Computed values

* PtPd5 in C2/m: RPA@PBEsol (remark: doubtful: it includes the strain energy of another functional's geometry) enthalpy of formation -0.03 eV per atom
* SmLa2O4Cl in P4/mmm: GGA-PBEsol cell volume per atom 18.1 Å³ per atom
* C13H10N4Te5 in C2: HSE06+D3 theoretical Eg^dir 2.075 eV
* Mg2LaBiO6 in R3: HSE (remark: doubtful) directionally averaged hole effective mass (harmonic mean) 2.473 m_e
* ScPS2 in C2/c: GGA-PBEsol DOS within ~0.2 eV of EF 0.370 states/eV per atom
* HfNb2P in Cmcm: LDA (VWN) DOS within ~0.2 eV of EF 0.464 states/eV per atom
* IrAg2CuAl4 in P3m1, +0.5% biaxial strain in the (0001) plane: BEEF-vdW cell volume per atom 16.4 Å³ per atom
* VWIr10 in Imm2: PET-OMat-S (machine-learned potential) G_VRH 170.1 GPa, VRH Young's modulus 437.2 GPa, polycrystalline Poisson's ratio ν (Hill average) 0.285, vL (polycrystal) 5.239 km s⁻¹, S-wave velocity of the polycrystalline material 2.871 km s⁻¹, ΘD (elastic) 391.1 K